First-principles data

NaCe$_{3}$S$_{6}$ (#36); r2SCAN; conduction-band effective mass along a 50 m_e
Cs$_{2}$CuI$_{8}$ (#2); r2SCAN+rVV10; conduction-band effective mass along a 0.52 m_e; electron effective mass at 19° from [01−1] 5.8 m_e
C$_{14}$H$_{14}$Cl$_{4}$O (#2); r2SCAN+rVV10; conduction-band effective mass at 13° from the a axis 2.9 m_e; electron effective mass m* along a direction tilted 15° from the reciprocal axis b* 7.6 m_e; electron m* at 7° relative to the a–b plane normal 26 m_e
SrHgSiS$_{4}$ (#40); r2SCAN+rVV10; m$_{e}$* along c 0.68 m_e; electron effective mass m$_{e}$* along the b direction 2.2 m_e; conduction-band effective mass along a 7.1 m_e
Sm(NO$_{3}$)$_{3}$·6H$_{2}$O (#2); r2SCAN+rVV10; conduction-band effective mass at 5° from the a axis 11 m_e; effective mass of electrons at an angle of 18° to the crystallographic b axis 39 m_e; electron m* at 4° relative to the a–b plane normal 50 m_e
MgGeO3 (Pmma); r2SCAN; electron effective mass m$_{e}$* along the b direction 0.31 m_e; m$_{e}$* along c 0.38 m_e; conduction-band effective mass along a 0.41 m_e
(SCl$_{3}$)(AsF$_{6}$) (#19); r2SCAN+rVV10; electron effective mass m$_{e}$* along the b direction 16 m_e; m$_{e}$* along c 24 m_e; conduction-band effective mass along a 37 m_e
Rb$_{4}$Pr$_{3}$BiS$_{8}$ (#166); r2SCAN+rVV10; effective mass of electrons in the (001) plane 0.65 m_e; m$_{e}$* along c 0.77 m_e
RbKCa$_{2}$As$_{2}$ (#99); r2SCAN+rVV10; effective mass of electrons in the (001) plane 0.24 m_e; m$_{e}$* along c 0.37 m_e
orthorhombic langbeinite-type K$_{2}$Cd$_{2}$(SO$_{4}$)$_{3}$; r2SCAN; m$_{e}$* along c 0.54 m_e; electron effective mass m$_{e}$* along the b direction 0.56 m_e; conduction-band effective mass along a 0.61 m_e
RbNa$_{3}$Ag$_{2}$Sb$_{2}$ (#6); r2SCAN+rVV10; electron effective mass m$_{e}$* along the b direction 0.17 m_e; electron m* at 8° relative to the a–b plane normal 0.31 m_e; conduction-band effective mass at 8° from the a axis 0.48 m_e
Hf2SnF11 (Ibam); r2SCAN; electron effective mass m$_{e}$* along the b direction 7.0 m_e; m$_{e}$* along c 7.7 m_e; conduction-band effective mass along a 19 m_e
LiCmSe$_{2}$ (#141); r2SCAN; effective mass of electrons in the (001) plane 1.2 m_e; m$_{e}$* along c 0.63 m_e
C$_{8}$H$_{9}$BrN$_{2}$O (#4); r2SCAN+rVV10; electron effective mass m$_{e}$* along the b direction 1.1 m_e; conduction-band effective mass along a 2.7 m_e
RbSc(CO3)2 (C2/c); r2SCAN; electron effective mass m$_{e}$* along the b direction 1.1 m_e; electron effective mass at 6° from the normal to the bc plane 1.2 m_e; m$_{e}$* at 6° from c 3.1 m_e
Ce$_{3}$GeO$_{8}$ (#121); r2SCAN; effective mass of electrons in the (001) plane 39 m_e
C$_{16}$H$_{20}$NiO$_{10}$ (#2); r2SCAN+rVV10; effective mass of electrons at an angle of 12° to the crystallographic b axis 0.93 m_e; electron effective mass at 14° from the normal to the bc plane 1.3 m_e
Pb$_{5}$SnSe$_{6}$ (#12); r2SCAN+rVV10; electron effective mass at 16° from the normal to the bc plane 0.15 m_e; conduction-band effective mass normal to that direction 0.16 m_e
FeP$_{2}$O$_{7}$ (#9); r2SCAN+U; m$_{e}$* along [101] 6.2 m_e; electron effective mass m$_{e}$* along the b direction 32 m_e
K$_{2}$NaI$_{3}$ (#71); r2SCAN+rVV10; conduction-band effective mass along a 0.32 m_e; electron effective mass m$_{e}$* along the b direction 0.33 m_e; m$_{e}$* along c 0.34 m_e
K$_{3}$AtBr$_{2}$ (#164); r2SCAN+rVV10; effective mass of electrons in the (001) plane 0.35 m_e; m$_{e}$* along c 0.34 m_e
Tl$_{2}$AgCuI$_{4}$ (#121); r2SCAN+rVV10; effective mass of electrons in the (001) plane 0.64 m_e; m$_{e}$* along c 0.31 m_e
BaCaZnS3 (Cmcm); r2SCAN; conduction-band effective mass along a 0.28 m_e; electron effective mass m$_{e}$* along the b direction 0.63 m_e; m$_{e}$* along c 0.93 m_e
YAgHg$_{2}$F$_{8}$ (#97); r2SCAN; effective mass of electrons in the (001) plane 0.52 m_e; m$_{e}$* along c 0.53 m_e
Sr4RhO6 (R-3c); r2SCAN; effective mass of electrons in the (001) plane 5.5 m_e; m$_{e}$* along c 5.3 m_e
Ba$_{2}$Ir$_{3}$O$_{8}$ (#12); r2SCAN; m$_{e}$* at 30° from c 2.8 m_e; electron effective mass at 30° from the normal to the bc plane 7.5 m_e; electron effective mass m$_{e}$* along the b direction 14 m_e
Na2MnGeO4 (Pc); r2SCAN+U; electron effective mass m$_{e}$* along the b direction 0.41 m_e; conduction-band effective mass along a 0.42 m_e; m$_{e}$* (⊥ ab) 0.43 m_e
C$_{26}$H$_{34}$N$_{2}$O$_{4}$ (#2); r2SCAN+rVV10; effective mass of electrons at an angle of 2° to the crystallographic b axis 19 m_e
Zn2VIO7 (Pc); r2SCAN; electron effective mass at 11° from [101] 2.2 m_e; electron effective mass m$_{e}$* along the b direction 2.9 m_e; electron effective mass at 9° from [10−1] 3.1 m_e
BaMgS$_{2}$ (#59); r2SCAN+rVV10; conduction-band effective mass along a 0.33 m_e; electron effective mass m$_{e}$* along the b direction 0.51 m_e; m$_{e}$* along c 0.88 m_e
CsAgPdCl$_{6}$ (#149); r2SCAN+rVV10; effective mass of electrons in the (001) plane 5.8 m_e; m$_{e}$* along c 9.1 m_e
K$_{2}$La$_{4}$Cu$_{4}$S$_{9}$ (#12); r2SCAN; electron effective mass m$_{e}$* along the b direction 0.42 m_e; conduction-band effective mass along a 0.90 m_e